Calculated properties

Task: estimate the r2SCAN+rVV10 result for SrNb2O6(010) on top of BP(110).
Answer: work per unit area to separate the interface into two free surfaces 1.07 J m⁻², shortest distance across the interface 1.41 Å and interface dipole -1.71 eV

Q: What does r2SCAN+rVV10 give for trigonal La2O3(0001) on top of bcc W(111) (remark: this method missed its lab check)?
A: The film ε_∞,zz (z along the surface normal) is 4.42.

Q: What does r2SCAN+rVV10 with HSE06 band edges give for Sb(0001)/K2Se(110) (remark: this method failed a lab check: a barrier's change between two metals on one substrate)?
A: The barrier height Φ_Bn is 1.38 eV and the barrier height Φ_Bp is 1.58 eV.

Task: estimate the r2SCAN+rVV10 result for LaP(100) on top of MgO(100).
Answer: work per unit area to separate the interface into two free surfaces 0.59 J m⁻², shortest distance across the interface 2.85 Å and interface dipole 0.69 eV